When the (110) surface of LiAlSiO4 (Imma) is calculated with r²SCAN (remark: may be polar), the surface formation energy is 1.6 J m⁻². We ran RPBE on the (10-10) surface of Ni2BiSb (P-6m2) and found that its energy of hydrogen adsorption with the revised Perdew–Burke–Ernzerhof (RPBE) functional is -0.26 eV, its RPBE adsorption energy of CH3 is 1.02 eV and its E_ads(H) − E_ads(CH3) (RPBE) is -1.27 eV. We ran VASP (PBEsol, Makov-Payne) on threefold oxygen vacancy next to the dopant in Sc-doped HfO2 at Δμ(O) = −1 eV (remark: Fermi level 2 eV below the conduction edge) and found that its E_form is 2.57 eV. When a 0.68-µm-thick AlInP2 layer doped at 1 × 10¹⁵ cm⁻³ is calculated with band-to-band tunnelling in the simulated diode, from HSE06-matched PBE bands (remark: an upper limit), the log₁₀ J_tun at breakdown is -20 A/cm². When RhIr2Te5Se (Cm, No. 8) is calculated with r²SCAN, the total magnetic moment per atom is 0.0 Bohr magnetons per atom. We ran r²SCAN on NaCN2H (Pbcm) and found that its ΔEf is -0.3 eV atom⁻¹. We ran HSE on Cs2SiSe3 (C2/m, No. 12) and found that its calculated minimum vertical gap between the valence and conduction bands is 3.23 eV. When Si: silicon with 2 C, 1 N and 1 H added, and 1 Si removed, structure d12921 is calculated with our DFT code (PBEsol), the energy change from the start is -0.55 eV.